DFT results

M-fergusonite TaDyO4 | hybrid DFT (HSE06) (remark: 4f levels left out) | computed E_g (direct): 5.91 eV
MgAs2O6 (P-31m, no. 162) | hybrid DFT (HSE06) | computed E_g (direct): 5.61 eV | computed band-gap energy (incl. SOC): 5.47 eV | density: 5.02 g cm⁻³ | signed distance to the hull of all other phases (positive above): -38 meV/atom
V3O10As (P-4m2, no. 115) | hybrid DFT (HSE06) | computed E_g (direct): 3.03 eV
Na3OF (Pnma, no. 62) | DFT (r2SCAN) | computed E_g (direct): 2.40 eV
WNbO5 (C2/c, no. 15) | r2SCAN+U | computed E_g (direct): 1.32 eV | computed band-gap energy (incl. SOC): 1.24 eV
Si9C9F (P3m1) | hybrid DFT (HSE06) | computed E_g (direct): 3.40 eV
Pr2OBr2 (P-4m2) | hybrid DFT (HSE06) (remark: 4f levels left out) | computed E_g (direct): 1.63 eV | computed band-gap energy (incl. SOC): 0.74 eV
AlNaSiTeSe2S (P1, no. 1) | r2SCAN+rVV10 | computed E_g (direct): 2.35 eV